When Al1 Fe1 N2 Sr1 Ti1 in P21/m, no. 11 is calculated with GGA-PBEsol, the D_calc is 4.81 g/cc, the ΔE vs. competing phases is 166 meV atom⁻¹ and the electronic density of states at the Fermi level N(EF) is 0.28 per eV per atom.
We ran r2SCAN meta-GGA on Ag3 Ge1 In1 O5 in P21/m, no. 11 and found that its D_calc is 7.35 g/cc, its ΔE vs. competing phases is 26 meV atom⁻¹ and its energy of cohesion is 3.98 eV atom⁻¹.
We ran r²SCAN+rVV10 on LaAgMgSe3 in Pnma and found that its D_calc is 5.92 g/cc, its ΔE vs. competing phases is 48 meV atom⁻¹ and its energy of cohesion is 4.35 eV atom⁻¹.
When Ba2 Se5 V2 in P-1, no. 2 is calculated with r2SCAN meta-GGA, the D_calc is 5.19 g/cc, the ΔE vs. competing phases is 40 meV atom⁻¹, the energy of cohesion is 4.47 eV atom⁻¹ and the electronic density of states at the Fermi level N(EF) is 0.28 per eV per atom.
We ran r2SCAN meta-GGA on Ge1 S1 Se2 in P3221, no. 154 and found that its D_calc is 3.13 g/cc, its ΔE vs. competing phases is 73 meV atom⁻¹ and its energy of cohesion is 3.16 eV atom⁻¹.
We ran r2SCAN meta-GGA on FeCoCu2Be3 in I4mm and found that its D_calc is 6.73 g/cc, its energy of cohesion is 4.21 eV atom⁻¹ and its electronic density of states at the Fermi level N(EF) is 0.306 per eV per atom.
We ran r²SCAN+U on Cr2 O6 V1 in P42/mnm, no. 136 and found that its D_calc is 4.81 g/cc, its ΔE vs. competing phases is 39 meV atom⁻¹ and its electronic density of states at the Fermi level N(EF) is 0.16 per eV per atom.
When Bi12 Ni1 O20 in C2, no. 5 is calculated with r²SCAN+U, the D_calc is 9.08 g/cc and the ΔE vs. competing phases is 45 meV atom⁻¹.
When NiMoO4 in I41md is calculated with r²SCAN+U, the D_calc is 5.62 g/cc and the ΔE vs. competing phases is 80 meV atom⁻¹.
When ScTaS4 in P21/c (no spin) is calculated with r²SCAN+rVV10, the D_calc is 4.76 g/cc and the energy of cohesion is 5.61 eV atom⁻¹.
We ran r2SCAN meta-GGA on ZnSi2O5 in P21 and found that its D_calc is 3.15 g/cc, its ΔE vs. competing phases is 15 meV atom⁻¹ and its energy of cohesion is 5.80 eV atom⁻¹.
We ran r²SCAN+rVV10 on FePdSb4 in P2/m and found that its D_calc is 8.30 g/cc, its ΔE vs. competing phases is 25 meV atom⁻¹, its energy of cohesion is 3.58 eV atom⁻¹ and its electronic density of states at the Fermi level N(EF) is 0.19 per eV per atom.